gas-phase reaction SiCl3OCH(CH2N(CH3)2)(CH3) → CH3CHCHN(CH3)CH3 + SiCl3OH
functional: transition-state theory on r2SCAN-D4//PBE0-D3(BJ) with Lindemann falloff
remark: the same calculation in ωB97M-V missed its lab check on main-group rates
log10 of the rate constant in s⁻¹ at 300 °C in 100 Pa of N2: -4.8

aqueous reaction of water with the SiGe model cluster SiH(GeH3)2-GeH3 that breaks the Si–Ge bond, 3 further explicit waters, in pure water, associative path
functional: ωB97M-V/C-PCM//B3LYP-D4
remark: this method missed its lab check; the change with temperature is unreliable; ωB97M-V's barriers for Ge and SiGe are far above those from measured etch rates
log10 of the Eyring rate constant per bond (s⁻¹) in pure water at 80 °C: -8.1
log10 of the Eyring rate constant per bond (s⁻¹) in pure water at 160 °C: -5.7

CH3CCC(CH3)O* → CH3C(O)CCCH2* + H* on Ru/Si-terminated RuSi(110) with the CsCl structure
functional: r2SCAN+rVV10//rev-vdW-DF2
remark: the same calculation in rev-vdW-DF2 missed its lab check
reaction barrier measured from the adsorbed reactant: 0.63 eV
TS energy vs. gas-phase reactant: -2.09 eV

single Mn atom on suspended single-layer 1T-HfS2 with one V_S in the top face
functional: r2SCAN+rVV10
remark: this method missed its lab check
binding strength at the deepest site, measured from the isolated atom (positive if bound): 2.77 eV
transition-state energy relative to the isolated atom, for passage through the sheet: -0.52 eV
energy relative to bulk Mn at its deepest site: 0.68 eV
energy relative to bulk Mn at the transition state for passing through: 2.94 eV
ΔE at the most stable site, relative to an adatom on the defect-free sheet: -0.45 eV
transition-state energy for passing through the sheet, relative to an adatom on the pristine sheet: 1.80 eV

aqueous conversion of [Ta(C2H3O2)(OH)5]⁻ (octahedral, singlet, ligand bound by 1 carboxyl O) to [TaO(C2H3O2)(OH)3]⁻ (octahedral, singlet, ligand bound by 2 carboxyl O), balanced by liquid water; ligand, in any protonation state: acetate
functional: LC-ωPBE-D3(BJ)/SMD//B3LYP-D4 with no outer waters
remark: not checked against measurements
ΔG° at 25 °C: -5.1 kJ mol⁻¹

gaseous Nb(NH2)2, name: diamidoniobium
functional: ωB97M-V without VV10//ωB97X-D3(BJ)
remark: not checked against measurements
α_iso (static, electronic): 12.2 Å3

underdense amorphous InGaZnO4 of density 5.53 g/cm³, O atom (bonded to 3 In; 3.24 Å from the defect) at an O vacancy holding one H (charge -1; as H on metal; the missing O was bonded to 1 In and 2 Zn; nearest metals Zn at 1.2 Å, In at 1.9 Å, Zn at 2.1 Å, Ga at 3.1 Å and Zn at 3.7 Å)
functional: r2SCAN
remark: such values missed their lab check; a learned potential made the glass; metals trap two of the electrons, and in HSE06 such forms are almost never as stable as charge +1; includes a lasting rearrangement of the glass
¹⁷O quadrupole coupling C_Q (eQV_zz/h): 2.66 MHz
quadrupole asymmetry parameter η: 0.77

layered hexagonal AlN co-doped with 16.7 cat% Zn and 16.7 cat% Si, held flat, stress-free, one quasi-random Al32Zn8Si8N48 cell
functional: r2SCAN+rVV10
remark: the same calculation in HSE06 missed its lab check
calculated energy gap (counting any defect levels): 2.65 eV

rutile SnO2 (P42/mnm, #136), Os substituting for Sn (Os_Sn), charge +2, atom: Sn with 6 O at 2.04 to 2.25 Å, 3.8 Å from the defect
functional: r2SCAN
ground-state Bader charge of Sn: 2.57 e
defect-induced change in the Bader charge on tin: -0.01 e

bare tetragonal W2N(001), of the β-Mo2N type, 1.46 nm² cell
functional: r2SCAN+rVV10
remark: the slab has a lower form
work function Φ: 3.89 eV

AlO + H channel of gas-phase Al(O)H dissociation
functional: CCSD(T)//ωB97X-D3(BJ)
remark: not checked against measurements
dissociation energy at 0 K: 3.16 eV

amorphous In-Zn oxide (In:Zn = 1:5), Zn atom (bonded to 4 O; 3.97 Å from the defect) at interstitial H (charge -1; as a hydroxyl; nearest metals Zn at 2.4 Å, Zn at 2.5 Å, Zn at 2.5 Å, Zn at 2.5 Å and Zn at 2.6 Å)
functional: r2SCAN
remark: such values missed their lab check; a learned potential made the glass; it may ionize in a larger cell; metals trap two of the electrons, and in HSE06 such forms are almost never as stable as charge +1
⁶⁷Zn C_Q: 27.1 MHz
quadrupole asymmetry parameter η: 0.67

transition state of the gas-phase reaction MoO2Br2 + HOSiH2OSiH2OH → MoO(OSiH2OSiH2OH)(OH)Br2, singlet path; second reactant: a molecular model of a pair of neighbouring silanols; surface modeled: silica
functional: ωB97X-D3(BJ)
remark: another of the model's groups binds in the highest saddle, which may lie too low
absolute value of the imaginary frequency: 1327 1/cm
bond length d_Mo–O of the additional bond between the two reacting species: 2.48 Å
Mayer bond index of the additional Mo–O bond joining the two reactants: 0.22
sum of Hirshfeld atomic charges Σq over the fragment from reactant 1: 0.02 e

HCOOH(ad) → CHOH(ad) + O(ad) on EtCp/Ru(0001) (EtCp precoverage 1.9 × 10¹⁴ cm⁻²), 1.59 nm² cell
functional: r2SCAN+rVV10//rev-vdW-DF2
remark: the same calculation in rev-vdW-DF2 missed its lab check on clean surfaces' barriers; the clean surface's cell may differ in width
difference in gas-referenced transition-state energy between the covered and clean surfaces (covered − clean): 0.25 eV

gaseous SiHF2I, name: difluoroiodosilane
functional: r2SCAN-D4//ωB97X-D3(BJ)
remark: this method's mean absolute error is over its lab check's limit
ionization energy without geometry relaxation: 10.38 eV

the gas-phase dissociative electron attachment e⁻ + GaMe2(CH2SiMe3) → GaMe2⁻ + CH2SiMe3
functional: r2SCAN-D4//ωB97X-D3(BJ)
remark: not checked against measurements
0 K thermochemical limit for the reaction: 2.18 eV

gaseous TiH4, name: titanium tetrahydride
functional: ωB97X-D3(BJ)
Hirshfeld charge on Ti: 0.56 e
Hirshfeld (stockholder) charge of each H atom: -0.14 e

β-ZrF4(100) slab, reaction Zr(C2H5)2* + 2 F* → Zr vacancy + ZrF2(C2H5)2(g) at a top Zr atom (originally bonded to 6 F), 1.54 nm² cell
functional: HSE06-D3(BJ)//r2SCAN+rVV10
remark: not checked against measurements
energy change on desorption of the etch product: 3.20 eV

tetragonal LaRu2Si2 (lanthanum ruthenium silicide) (I4/mmm, #139), r2SCAN structure
functional: r2SCAN+SOC + Boltzmann transport with a constant mean free path
remark: the same calculation in r2SCAN missed its lab check; so anisotropic that a polycrystal's value can lie far from the mean
n_H(295 K) from the magnitude of the mean Hall coefficient: 2.13 ×10²² cm⁻³
Hall mobility per nm of mean free path at 295 K: 1.72 cm²/(V s)

the aqueous conversion of [Bi(C2H6O7P2)(H2O)6]⁺ (dodecahedral, singlet, ligand bound by 2 phosphoryl O, protonated at alcohol O and phosphoryl O ×2) to [Bi(C2H6O7P2)(H2O)4]⁺ (octahedral, singlet, ligand bound by 2 phosphoryl O, protonated at alcohol O and phosphoryl O ×2), balanced by liquid water; ligand, in any protonation state: 1-hydroxyethane-1,1-diphosphonate
functional: ωB97M-V/SMD//B3LYP-D4 with no outer waters
remark: not checked against measurements
ΔG° at 25 °C: -1.6 kJ mol⁻¹

Au(111) with its terrace covered by 0.9 Br per nm², etch step *AuBr + *Br → AuBr2(g) (the Au is an adatom, and takes Br from the terrace), 1.16 nm² cell
functional: r2SCAN+rVV10
TS Bader partial charge on the reacting Br atom: -0.34 e

pair of neutral Zr and Bi atoms in vacuum, lowest electronic state found, classical scattering by the repulsive part of the potential, by centre-of-mass energy
functional: scalar-relativistic PBE0
remark: not checked against measurements
transport cross-section σ_tr at E = 100 eV: 5.90 Å²
transport cross-section σ_tr at E = 300 eV: 3.72 Å²
transport cross-section σ_tr at E = 1000 eV: 2.10 Å²
transport cross-section σ_tr at E = 3000 eV: 1.16 Å²

w-Al0.67Sc0.33N:Lu with Lu at 4.17% of cation sites, stress-free, one quasi-random Al30Sc16Lu2N48 cell, uniform polarization reversal through the layered hexagonal structure
functional: r2SCAN
remark: the same calculation in r2SCAN+rVV10 missed its lab check; real films switch at far lower fields
forward-switching intrinsic E_c, from the steepest gradient of the energy–polarization path: 12.8 MV/cm
backward intrinsic coercive field (maximum-slope estimate from the switching path): 13.2 MV/cm

a shorted capacitor of polar (Pca21) Hf0.5Zr0.5O2 (001) between Ti-ended TiN(111) electrodes, 8 cation planes thick, ordered alloy, at -2% biaxial strain, rock-salt TiN strained to fit the film, abrupt single-domain model, polarization counted from cubic fluorite
functional: LDA on r2SCAN+rVV10 geometries
remark: the same calculation in r2SCAN+rVV10 missed its lab check; includes any change in the interface's bonding
ferroelectric modulation of the electron barrier height (polarisation away from minus towards the electrode): 0.32 eV